First-principles data

At the RPBE on r2SCAN+rVV10 geometries level, one Sr atom on free-standing monolayer 1T-SnS2 with two S vacancies, one in each face and as close as they can be (remark: not checked against measurements; may not be converged) shows a barrier to pass through the sheet from its deepest site of 2.13 eV.